Calculated properties

## monoclinic NbW<sub>5</sub> (#12)
vdW-DF3-opt2 results
density of states within about 0.4 eV of the Fermi level: 0.428 states/eV per atom

## orthorhombic Au<sub>2</sub>AgIn (#59)
DFT (PBEsol) results
lattice constant a: 4.721 Å
lattice constant b: 5.943 Å
lattice constant c: 5.076 Å
density: 14.38 g/cm³
mean distance to the nearest neighbour: 2.889 Å
mean distance from Au to its 12 nearest neighbours: 2.931 Å

## Gd3GaO (Pm-3m)
DFT (PBEsol) results
volume: 20.8 Å³ per atom

## FePdNi4 (P-3m1), 1 + 1 superlattice
MACE-MPA-0 (machine-learned potential) results
shear modulus (Hill average): 78.74 GPa
Young's modulus (Hill average): 207.9 GPa
elastic constant C11: 316.7 GPa
elastic constant C12: 141.7 GPa
elastic constant C13: 114.6 GPa
elastic constant C33: 358.8 GPa

## orthorhombic TaTiIr<sub>10</sub> (#51), 2/2 superlattice
SevenNet-0 (machine-learned potential) results
volume: 14.8 Å³ per atom

## tetragonal Mo<sub>2</sub>CoNi (#139)
SevenNet-l3i5 (machine-learned potential) results
energy of formation: 0.05 eV per atom

## AgCuAuI2Br2 (P-4), 2 + 2 superlattice
GFN1-xTB (tight binding) results
remark: doubtful: it relaxed to a cell whose proportions differ from the given one's by over 8%
density of states within about 0.4 eV of the Fermi level: 1.429 states/eV per atom

## rhombohedral MgZrO<sub>3</sub> (#161)
hybrid DFT (HSE06) results
energy of formation: -3.29 eV per atom

## orthorhombic NbCrB<sub>3</sub> (#38), 1/1 superlattice
SevenNet-l3i5 (machine-learned potential) results
bulk modulus: 275 GPa

## Zr4TaWAu2 (Pmma), 2 + 2 superlattice
vdW-DF3-opt1 results
density of states within about 0.4 eV of the Fermi level: 0.923 states/eV per atom

## tetragonal Ni<sub>2</sub>Pd<sub>2</sub>GeSi (#123), 2/2 superlattice
DFT (PBEsol) results
calculated band gap: 0.00 eV

## LiPdCu6 (P4/mmm), 1 + 1 superlattice
DFT (LDA) results
remark: doubtful: it includes the strain energy of another functional's geometry
energy of formation: -0.06 eV per atom